RbMnVBr6 (rubidium manganese vanadium bromide) (P312), neutral interstitial vanadium, 27 atoms/cell
functional: LDA
DOS within ~0.4 eV of EF: 0.499 states/eV per atom
spin polarization ratio near the Fermi energy: 98.93 %
net μ_spin per cell: 26 μ_B
largest on-site spin moment: 4.583 μ_B

SnGe11 (tin germanide) (P1)
functional: optPBE-vdW
DOS within ~0.4 eV of EF: 0.046 states/eV per atom

La2Zn2Al3 (P21/m), neutral Al vacancy (9-fold site), 28-atom cell
functional: r2SCAN
DOS within ~0.4 eV of EF: 0.550 states/eV per atom

TiPt3Te8 (titanium platinum telluride) (P-3m1), neutral Ti-on-Pt antisite defect (site 1 of 2), 36 atoms/cell
functional: r2SCAN+D3(BJ)
DOS within ~0.4 eV of EF: 0.518 states/eV per atom

Rh2Al5 intermetallic (P6_3/mmc)
functional: mBEEF
DOS within ~0.4 eV of EF: 0.170 states/eV per atom

CrB-type YSi (Cmcm)
functional: mBEEF
DOS within ~0.4 eV of EF: 0.493 states/eV per atom

Ti8C3N4 (C2/m), neutral Ti vacancy defect (next to 3 C and 2 N), 30 atoms/cell
functional: PBEsol
DOS within ~0.4 eV of EF: 0.326 states/eV per atom

CaAuIn2 intermetallic (Cmcm), substitutional Na on the Ca site, 1/8 substitution
functional: r2SCAN+SOC
DOS within ~0.4 eV of EF: 0.317 states/eV per atom

CaMgSn intermetallic (P4/nmm), substitutional As on the Sn site, 1/8 substitution
functional: PBEsol
DOS within ~0.4 eV of EF: 0.362 states/eV per atom

TiMo2TaSi4 (titanium molybdenum tantalum silicide) (Pmm2)
functional: rSCAN
DOS within ~0.4 eV of EF: 0.444 states/eV per atom

Zr2Si (I4/mcm), La substituting for Zr, 1 in 16
functional: HSE06
DOS within ~0.4 eV of EF: 0.465 states/eV per atom

FeCo2Ni4 (R3m)
functional: r2SCAN+rVV10
DOS within ~0.4 eV of EF: 0.939 states/eV per atom
spin polarization ratio near the Fermi energy: -70.95 %
largest on-site spin moment: 2.881 μ_B

BaTeSe2 (P4mm), substitutional Y on the Ba site, 1/8 substitution
functional: rev-vdW-DF2
remark: doubtful: the average over energy may be far from the value at the Fermi level itself, and can even change the other way
DOS within ~0.4 eV of EF: 0.244 states/eV per atom

MnB3 (manganese boride) (C2/m)
functional: LDA
DOS within ~0.4 eV of EF: 0.410 states/eV per atom
spin polarization ratio near the Fermi energy: 1.51 %
largest on-site spin moment: 0.869 μ_B

LaRhAl11 intermetallic (P-1)
functional: vdW-DF-cx
DOS within ~0.4 eV of EF: 0.404 states/eV per atom

Au6InSn3 intermetallic (Cmc2_1)
functional: r2SCAN
DOS within ~0.4 eV of EF: 0.353 states/eV per atom

VPd3Au12 (P4/mmm)
functional: PBEsol
DOS within ~0.4 eV of EF: 0.534 states/eV per atom
spin polarization ratio near the Fermi energy: 27.51 %
largest on-site spin moment: 2.307 μ_B

TiMn2S6 (titanium manganese sulfide) (P-3m1)
functional: optB88-vdW+U
DOS within ~0.4 eV of EF: 0.283 states/eV per atom
spin polarization ratio near the Fermi energy: 57.08 %
largest on-site spin moment: 3.590 μ_B

Y2ScGa9 (P4/mmm), neutral Y vacancy, 48-atom cell
functional: r2SCAN+SOC
DOS within ~0.4 eV of EF: 0.368 states/eV per atom

Y4As2PSb (Cmmm)
functional: MS-B86bl
DOS within ~0.4 eV of EF: 0.127 states/eV per atom

YPt2Pd intermetallic (P4/mmm)
functional: r2SCAN+rVV10
DOS within ~0.4 eV of EF: 0.635 states/eV per atom

Ti5GeSi2 (Fmmm), neutral Ge-on-Ti antisite (14-fold site), 32-atom cell
functional: HSE06
DOS within ~0.4 eV of EF: 0.609 states/eV per atom

In3NPSb (Cm), neutral In vacancy defect (site 5 of 6), 36 atoms/cell
functional: HSE06
DOS within ~0.4 eV of EF: 0.073 states/eV per atom

La2CoGe2 (lanthanum cobalt germanide) (C2/m), substitutional Y on the La site (11-fold site), 1/12 substitution
functional: optPBE-vdW
DOS within ~0.4 eV of EF: 0.825 states/eV per atom